Relaxed structures from a DFT study of RuSi (Pm-3m); in uniaxial strain normal to (100)

They can include metastable forms, forms that only their symmetry keeps from distorting, and reference structures, such as a clean host or a free molecule. Many lattices were held, and may come from another functional.

The crystal (RuSi), relaxed in r2SCAN with its uniaxial tensile strain held at 1.2% and no other strain:
{"group": "P4/mmm", "cell": {"a": 2.913, "c": 2.948}, "sites": [["Ru", "1a", 0, 0, 0], ["Si", "1d", 0.5, 0.5, 0.5]]}

The crystal (RuSi), relaxed in r2SCAN with its uniaxial tensile strain held at 3% and no other strain:
{"group": "P4/mmm", "cell": {"a": 2.913, "c": 3.001}, "sites": [["Ru", "1a", 0, 0, 0], ["Si", "1d", 0.5, 0.5, 0.5]]}

The crystal (RuSi), relaxed in r2SCAN with its uniaxial tensile strain held at 6% and no other strain:
{"group": "P4/mmm", "cell": {"a": 2.913, "c": 3.088}, "sites": [["Ru", "1a", 0, 0, 0], ["Si", "1d", 0.5, 0.5, 0.5]]}

The crystal (RuSi), relaxed in r2SCAN with its uniaxial tensile strain held at 9% and no other strain:
{"group": "P4/mmm", "cell": {"a": 2.913, "c": 3.175}, "sites": [["Ru", "1a", 0, 0, 0], ["Si", "1d", 0.5, 0.5, 0.5]]}

The crystal (RuSi), relaxed in r2SCAN with its uniaxial tensile strain held at 12% and no other strain:
{"group": "P4/mmm", "cell": {"a": 2.913, "c": 3.263}, "sites": [["Ru", "1a", 0, 0, 0], ["Si", "1d", 0.5, 0.5, 0.5]]}

The crystal (RuSi), relaxed in r2SCAN with its uniaxial tensile strain held at 15% and no other strain:
{"group": "P4/mmm", "cell": {"a": 2.913, "c": 3.35}, "sites": [["Ru", "1a", 0, 0, 0], ["Si", "1d", 0.5, 0.5, 0.5]]}

The crystal (RuSi), relaxed in r2SCAN with its uniaxial tensile strain held at 18% and no other strain:
{"group": "P4/mmm", "cell": {"a": 2.913, "c": 3.438}, "sites": [["Ru", "1a", 0, 0, 0], ["Si", "1d", 0.5, 0.5, 0.5]]}

The crystal (RuSi), relaxed in r2SCAN with its uniaxial tensile strain held at 21% and no other strain:
{"group": "P4/mmm", "cell": {"a": 2.913, "c": 3.525}, "sites": [["Ru", "1a", 0, 0, 0], ["Si", "1d", 0.5, 0.5, 0.5]]}

The crystal (RuSi), relaxed in r2SCAN with its uniaxial tensile strain held at 24% and no other strain:
{"group": "P4/mmm", "cell": {"a": 2.913, "c": 3.612}, "sites": [["Ru", "1a", 0, 0, 0], ["Si", "1d", 0.5, 0.5, 0.5]]}

The crystal (RuSi), relaxed in r2SCAN with its uniaxial tensile strain held at 27% and no other strain:
{"group": "P4/mmm", "cell": {"a": 2.913, "c": 3.7}, "sites": [["Ru", "1a", 0, 0, 0], ["Si", "1d", 0.5, 0.5, 0.5]]}

The crystal (RuSi), relaxed in r2SCAN with its uniaxial tensile strain held at 30% and no other strain:
{"group": "P4/mmm", "cell": {"a": 2.913, "c": 3.787}, "sites": [["Ru", "1a", 0, 0, 0], ["Si", "1d", 0.5, 0.5, 0.5]]}

The crystal (RuSi), relaxed in r2SCAN with its uniaxial tensile strain held at 33% and no other strain:
{"group": "P4/mmm", "cell": {"a": 2.913, "c": 3.875}, "sites": [["Ru", "1a", 0, 0, 0], ["Si", "1d", 0.5, 0.5, 0.5]]}

The crystal (RuSi), relaxed in r2SCAN with its uniaxial tensile strain held at 36% and no other strain:
{"group": "P4/mmm", "cell": {"a": 2.913, "c": 3.962}, "sites": [["Ru", "1a", 0, 0, 0], ["Si", "1d", 0.5, 0.5, 0.5]]}

The crystal (RuSi), relaxed in r2SCAN with its uniaxial tensile strain held at 39% and no other strain:
{"group": "P4/mmm", "cell": {"a": 2.913, "c": 4.049}, "sites": [["Ru", "1a", 0, 0, 0], ["Si", "1d", 0.5, 0.5, 0.5]]}

The crystal (RuSi), relaxed in r2SCAN with its uniaxial tensile strain held at 42% and no other strain:
{"group": "P4/mmm", "cell": {"a": 2.913, "c": 4.137}, "sites": [["Ru", "1a", 0, 0, 0], ["Si", "1d", 0.5, 0.5, 0.5]]}

The crystal (RuSi), relaxed in r2SCAN with its uniaxial tensile strain held at 45% and no other strain:
{"group": "P4/mmm", "cell": {"a": 2.913, "c": 4.224}, "sites": [["Ru", "1a", 0, 0, 0], ["Si", "1d", 0.5, 0.5, 0.5]]}

The crystal (RuSi), relaxed in r2SCAN with its uniaxial tensile strain held at 48% and no other strain:
{"group": "P4/mmm", "cell": {"a": 2.913, "c": 4.311}, "sites": [["Ru", "1a", 0, 0, 0], ["Si", "1d", 0.5, 0.5, 0.5]]}

The crystal (RuSi), relaxed in r2SCAN with its uniaxial tensile strain held at 51% and no other strain:
{"group": "P4/mmm", "cell": {"a": 2.913, "c": 4.399}, "sites": [["Ru", "1a", 0, 0, 0], ["Si", "1d", 0.5, 0.5, 0.5]]}

The crystal (RuSi), relaxed in PBEsol with its uniaxial tensile strain held at 1.2% and no other strain:
{"group": "P4/mmm", "cell": {"a": 2.911, "c": 2.946}, "sites": [["Ru", "1a", 0, 0, 0], ["Si", "1d", 0.5, 0.5, 0.5]]}

The crystal (RuSi), relaxed in PBEsol with its uniaxial tensile strain held at 3% and no other strain:
{"group": "P4/mmm", "cell": {"a": 2.911, "c": 2.998}, "sites": [["Ru", "1a", 0, 0, 0], ["Si", "1d", 0.5, 0.5, 0.5]]}

The crystal (RuSi), relaxed in PBEsol with its uniaxial tensile strain held at 6% and no other strain:
{"group": "P4/mmm", "cell": {"a": 2.911, "c": 3.086}, "sites": [["Ru", "1a", 0, 0, 0], ["Si", "1d", 0.5, 0.5, 0.5]]}

The crystal (RuSi), relaxed in PBEsol with its uniaxial tensile strain held at 9% and no other strain:
{"group": "P4/mmm", "cell": {"a": 2.911, "c": 3.173}, "sites": [["Ru", "1a", 0, 0, 0], ["Si", "1d", 0.5, 0.5, 0.5]]}

The crystal (RuSi), relaxed in PBEsol with its uniaxial tensile strain held at 12% and no other strain:
{"group": "P4/mmm", "cell": {"a": 2.911, "c": 3.26}, "sites": [["Ru", "1a", 0, 0, 0], ["Si", "1d", 0.5, 0.5, 0.5]]}

The crystal (RuSi), relaxed in PBEsol with its uniaxial tensile strain held at 15% and no other strain:
{"group": "P4/mmm", "cell": {"a": 2.911, "c": 3.348}, "sites": [["Ru", "1a", 0, 0, 0], ["Si", "1d", 0.5, 0.5, 0.5]]}

The crystal (RuSi), relaxed in PBEsol with its uniaxial tensile strain held at 18% and no other strain:
{"group": "P4/mmm", "cell": {"a": 2.911, "c": 3.435}, "sites": [["Ru", "1a", 0, 0, 0], ["Si", "1d", 0.5, 0.5, 0.5]]}

The crystal (RuSi), relaxed in PBEsol with its uniaxial tensile strain held at 21% and no other strain:
{"group": "P4/mmm", "cell": {"a": 2.911, "c": 3.522}, "sites": [["Ru", "1a", 0, 0, 0], ["Si", "1d", 0.5, 0.5, 0.5]]}

The crystal (RuSi), relaxed in PBEsol with its uniaxial tensile strain held at 24% and no other strain:
{"group": "P4/mmm", "cell": {"a": 2.911, "c": 3.61}, "sites": [["Ru", "1a", 0, 0, 0], ["Si", "1d", 0.5, 0.5, 0.5]]}

The crystal (RuSi), relaxed in PBEsol with its uniaxial tensile strain held at 27% and no other strain:
{"group": "P4/mmm", "cell": {"a": 2.911, "c": 3.697}, "sites": [["Ru", "1a", 0, 0, 0], ["Si", "1d", 0.5, 0.5, 0.5]]}

The crystal (RuSi), relaxed in PBEsol with its uniaxial tensile strain held at 30% and no other strain:
{"group": "P4/mmm", "cell": {"a": 2.911, "c": 3.784}, "sites": [["Ru", "1a", 0, 0, 0], ["Si", "1d", 0.5, 0.5, 0.5]]}

The crystal (RuSi), relaxed in PBEsol with its uniaxial tensile strain held at 33% and no other strain:
{"group": "P4/mmm", "cell": {"a": 2.911, "c": 3.872}, "sites": [["Ru", "1a", 0, 0, 0], ["Si", "1d", 0.5, 0.5, 0.5]]}

The crystal (RuSi), relaxed in PBEsol with its uniaxial tensile strain held at 36% and no other strain:
{"group": "P4/mmm", "cell": {"a": 2.911, "c": 3.959}, "sites": [["Ru", "1a", 0, 0, 0], ["Si", "1d", 0.5, 0.5, 0.5]]}

The crystal (RuSi), relaxed in PBEsol with its uniaxial tensile strain held at 39% and no other strain:
{"group": "P4/mmm", "cell": {"a": 2.911, "c": 4.046}, "sites": [["Ru", "1a", 0, 0, 0], ["Si", "1d", 0.5, 0.5, 0.5]]}

The crystal (RuSi), relaxed in PBEsol with its uniaxial tensile strain held at 42% and no other strain:
{"group": "P4/mmm", "cell": {"a": 2.911, "c": 4.134}, "sites": [["Ru", "1a", 0, 0, 0], ["Si", "1d", 0.5, 0.5, 0.5]]}

The crystal (RuSi), relaxed in PBEsol with its uniaxial tensile strain held at 45% and no other strain:
{"group": "P4/mmm", "cell": {"a": 2.911, "c": 4.221}, "sites": [["Ru", "1a", 0, 0, 0], ["Si", "1d", 0.5, 0.5, 0.5]]}

The crystal (RuSi), relaxed in PBEsol with its uniaxial tensile strain held at 48% and no other strain:
{"group": "P4/mmm", "cell": {"a": 2.911, "c": 4.308}, "sites": [["Ru", "1a", 0, 0, 0], ["Si", "1d", 0.5, 0.5, 0.5]]}

The crystal (RuSi), relaxed in PBEsol with its uniaxial tensile strain held at 51% and no other strain:
{"group": "P4/mmm", "cell": {"a": 2.911, "c": 4.396}, "sites": [["Ru", "1a", 0, 0, 0], ["Si", "1d", 0.5, 0.5, 0.5]]}

The crystal (RuSi), relaxed in RPBE with its uniaxial tensile strain held at 1.2% and no other strain:
{"group": "P4/mmm", "cell": {"a": 2.948, "c": 2.984}, "sites": [["Ru", "1a", 0, 0, 0], ["Si", "1d", 0.5, 0.5, 0.5]]}

The crystal (RuSi), relaxed in RPBE with its uniaxial tensile strain held at 3% and no other strain:
{"group": "P4/mmm", "cell": {"a": 2.948, "c": 3.037}, "sites": [["Ru", "1a", 0, 0, 0], ["Si", "1d", 0.5, 0.5, 0.5]]}

The crystal (RuSi), relaxed in RPBE with its uniaxial tensile strain held at 6% and no other strain:
{"group": "P4/mmm", "cell": {"a": 2.948, "c": 3.125}, "sites": [["Ru", "1a", 0, 0, 0], ["Si", "1d", 0.5, 0.5, 0.5]]}

The crystal (RuSi), relaxed in RPBE with its uniaxial tensile strain held at 9% and no other strain:
{"group": "P4/mmm", "cell": {"a": 2.948, "c": 3.214}, "sites": [["Ru", "1a", 0, 0, 0], ["Si", "1d", 0.5, 0.5, 0.5]]}

The crystal (RuSi), relaxed in RPBE with its uniaxial tensile strain held at 12% and no other strain:
{"group": "P4/mmm", "cell": {"a": 2.948, "c": 3.302}, "sites": [["Ru", "1a", 0, 0, 0], ["Si", "1d", 0.5, 0.5, 0.5]]}

The crystal (RuSi), relaxed in RPBE with its uniaxial tensile strain held at 15% and no other strain:
{"group": "P4/mmm", "cell": {"a": 2.948, "c": 3.391}, "sites": [["Ru", "1a", 0, 0, 0], ["Si", "1d", 0.5, 0.5, 0.5]]}

The crystal (RuSi), relaxed in RPBE with its uniaxial tensile strain held at 18% and no other strain:
{"group": "P4/mmm", "cell": {"a": 2.948, "c": 3.479}, "sites": [["Ru", "1a", 0, 0, 0], ["Si", "1d", 0.5, 0.5, 0.5]]}

The crystal (RuSi), relaxed in RPBE with its uniaxial tensile strain held at 21% and no other strain:
{"group": "P4/mmm", "cell": {"a": 2.948, "c": 3.568}, "sites": [["Ru", "1a", 0, 0, 0], ["Si", "1d", 0.5, 0.5, 0.5]]}

The crystal (RuSi), relaxed in RPBE with its uniaxial tensile strain held at 24% and no other strain:
{"group": "P4/mmm", "cell": {"a": 2.948, "c": 3.656}, "sites": [["Ru", "1a", 0, 0, 0], ["Si", "1d", 0.5, 0.5, 0.5]]}

The crystal (RuSi), relaxed in RPBE with its uniaxial tensile strain held at 27% and no other strain:
{"group": "P4/mmm", "cell": {"a": 2.948, "c": 3.744}, "sites": [["Ru", "1a", 0, 0, 0], ["Si", "1d", 0.5, 0.5, 0.5]]}

The crystal (RuSi), relaxed in RPBE with its uniaxial tensile strain held at 30% and no other strain:
{"group": "P4/mmm", "cell": {"a": 2.948, "c": 3.833}, "sites": [["Ru", "1a", 0, 0, 0], ["Si", "1d", 0.5, 0.5, 0.5]]}

The crystal (RuSi), relaxed in RPBE with its uniaxial tensile strain held at 33% and no other strain:
{"group": "P4/mmm", "cell": {"a": 2.948, "c": 3.921}, "sites": [["Ru", "1a", 0, 0, 0], ["Si", "1d", 0.5, 0.5, 0.5]]}

The crystal (RuSi), relaxed in RPBE with its uniaxial tensile strain held at 36% and no other strain:
{"group": "P4/mmm", "cell": {"a": 2.948, "c": 4.01}, "sites": [["Ru", "1a", 0, 0, 0], ["Si", "1d", 0.5, 0.5, 0.5]]}

The crystal (RuSi), relaxed in RPBE with its uniaxial tensile strain held at 39% and no other strain:
{"group": "P4/mmm", "cell": {"a": 2.948, "c": 4.098}, "sites": [["Ru", "1a", 0, 0, 0], ["Si", "1d", 0.5, 0.5, 0.5]]}

The crystal (RuSi), relaxed in RPBE with its uniaxial tensile strain held at 42% and no other strain:
{"group": "P4/mmm", "cell": {"a": 2.948, "c": 4.187}, "sites": [["Ru", "1a", 0, 0, 0], ["Si", "1d", 0.5, 0.5, 0.5]]}

The crystal (RuSi), relaxed in RPBE with its uniaxial tensile strain held at 45% and no other strain:
{"group": "P4/mmm", "cell": {"a": 2.948, "c": 4.275}, "sites": [["Ru", "1a", 0, 0, 0], ["Si", "1d", 0.5, 0.5, 0.5]]}

The crystal (RuSi), relaxed in RPBE with its uniaxial tensile strain held at 48% and no other strain:
{"group": "P4/mmm", "cell": {"a": 2.948, "c": 4.364}, "sites": [["Ru", "1a", 0, 0, 0], ["Si", "1d", 0.5, 0.5, 0.5]]}
